At the transition-state theory on r2SCAN+rVV10 (no better than guessing on published processes) level, the initial uptake of tricarbonyl(1,3-cyclohexadiene)ruthenium with no inhibitor on disordered-RuO₂-terminated Ru(0001), 3.8 OH per nm² (a model of ruthenium's native oxide), versus amorphous SiO₂, 4.1 OH per nm² (precursor at 10 Pa) (remark: this method missed its lab check on sticking probabilities; first steps on ideal surfaces, not a film's selectivity; one patch of a glass that a learned potential made; the limits are for a further step that takes 1 s or no time; the slab has a lower form; this approach missed its lab check on selectivity; uptake on SiO2 may be too low) shows a lower-bound log₁₀ uptake-rate ratio, oxidised Ru/SiO₂, at 150 °C of 2.8, a lower-bound log₁₀ uptake-rate ratio, oxidised Ru/SiO₂, at 250 °C of 1.8, a lower-bound log₁₀ uptake-rate ratio, oxidised Ru/SiO₂, at 350 °C of 1.5, an upper limit of log10 of the uptake rate on oxidized Ru over that on SiO₂ at 150 °C of 12.3, an upper limit of log10 of the uptake rate on oxidized Ru over that on SiO₂ at 250 °C of 12.7 and an upper limit of log10 of the uptake rate on oxidized Ru over that on SiO₂ at 350 °C of 10.5.